Calculated properties

## WFe4Ru [F-43m]
r²SCAN results
Fe–Fe nearest-neighbor distance: 2.37 Å
shortest Fe–Ru distance: 2.78 Å
shortest W–Fe distance: 2.78 Å

## KCuThSeS2 [Cmcm]
r2SCAN+rVV10 results
average Bader charge of K: 0.83 e
average Bader charge of Cu: 0.36 e
average Bader charge of Th: 2.29 e
average Bader charge of Se: -1.09 e
average Bader charge of S: -1.19 e